Simulation summary

formula & space group & theory & elastic shear modulus [GPa] & modulus of elasticity [GPa] \\
\hline
monoclinic CaMg₉Al₃ & C2/m, No. 12 & DFT-r2SCAN & 27 & 68 \\
Nb3Te4 & P63/m & DFT-r2SCAN & 39 & 97 \\
trigonal Ga₃SiCN₃ & P3m1, No. 156 & DFT-r2SCAN & 132 & 325 \\
CaAl2O4 & P21/c & DFT-r2SCAN & 49 & 124 \\
triclinic MnTaO₄ & P1̄, No. 2 & r2SCAN+U & 81 & 211 \\
orthorhombic CaPtSi & Pnma, No. 62 & DFT-r2SCAN & 42 & 112 \\
orthorhombic ZrFeAl & Amm2, No. 38 & DFT-r2SCAN & 79 & 195 \\
TmMn6Ga2Sn4 & P6/mmm & DFT-r2SCAN & 55 & 130 \\